With HSE06 on r2SCAN+rVV10 geometries, we obtain for layered hexagonal phase of AlN containing calcium at 16.7% and titanium at 16.7% of the cation sites, constrained to stay flat (clamped to the wurtzite phase's (0001) plane at -1% biaxial strain, one quasi-random Al32Ca8Ti8N48 cell) (remark: not checked against measurements) a valence band offset (this phase's VBM minus the wurtzite film's, aligned on the anions) of 0.50 eV and a conduction band offset (this phase's CBM minus the wurtzite film's, aligned on the anions) of -0.36 eV. Calculations on layered hexagonal phase of GaN containing calcium at 8.33% and hafnium at 8.33% of the cation sites, constrained to stay flat (clamped to the wurtzite phase's (0001) plane at 0% biaxial strain, one quasi-random Ga40Ca4Hf4N48 cell) with HSE06 on r2SCAN+rVV10 geometries (remark: not checked against measurements) yield a valence band offset (this phase's VBM minus the wurtzite film's, aligned on the anions) of 0.41 eV and a conduction band offset (this phase's CBM minus the wurtzite film's, aligned on the anions) of 0.19 eV.